Calculated properties

Compound; System; Method; Remark; Shortest bond length Sn-Cl [Å]; Longest bond length Sn-Cl [Å]; Bond length Sn-Ru (to the surface) [Å]; Height above the adsorbate-free surface's top heavy atom [Å]
clean RuAl(110) slab; "Sn atom (in Cl2Sn; bonded to 2 Cl, and to Ru of the surface) of reacted SnCl4 (split into Cl2Sn (on Ru) and 2 × Cl (on Al and Ru)), 1.00 nm⁻² coverage"; r2SCAN+rVV10; other products may be lower; 2.36; 2.52; 2.50; 2.4